DFT results

## orthorhombic Cr2GeO6(391) surface [Cmmm, orthorhombic]
r2SCAN results
vacuum work function: 6.48 eV

## tetragonal Be2GeTe4 [I-42m, tetragonal]
r²SCAN+rVV10 results
computed electronic band gap: 0.16 eV